formula  system  method  remark  binding energy of occupied level 10, counted from the highest, with levels of like energy grouped [eV]  binding energy of occupied level 11, counted from the highest, with levels of like energy grouped [eV]  binding energy of occupied level 12, counted from the highest, with levels of like energy grouped [eV]
gaseous GeH2(NHMe2)  name: (dimethylamine)dihydridogermanium  G0W0@ωB97X-D3(BJ)//ωB97X-D3(BJ)  not checked against measurements  22.2  24.0  29.7